First-principles data

compound & case & method & remark & result \\
\hline
amorphous InGaZnO4 of low density (5.24 g/cm³) & In atom (bonded to 4 O and 1 H; to 4 O without the defect; 1.92 Å from the defect) at interstitial H (charge -1; as H on metal; nearest metals In at 1.8 Å, In at 1.9 Å, Zn at 2.6 Å, Ga at 2.8 Å and In at 3.4 Å) & LAK on r2SCAN geometries & such values missed their lab check, which had only other elements; a learned potential made the glass; usually not the lowest form at this charge; includes a lasting rearrangement of the glass & quadrupole coupling C_Q of ¹¹⁵In 205 MHz \\
α-cristobalite SiO2(101) with 4.9 single silanols per nm² & surface O atom (bonded to H and Si, and to Ga of the adsorbate; level with the adsorbate-free surface's top heavy atom) beside the adsorbed product of the step Ga-O-H* + HfCl4 → Ga-O-HfCl3* + HCl (earlier: GaMe3 binds at O-H and loses Me as CH4, then H2O replaces the grafted group's Me with OH, releasing CH4 (twice)), coverage 0.61 per nm² & r2SCAN on r2SCAN+rVV10 geometries & the product may have lower forms & Bader charge of O (ground state) -1.46 e; Bader charge of O (with the core hole, counting its charge) -0.89 e \\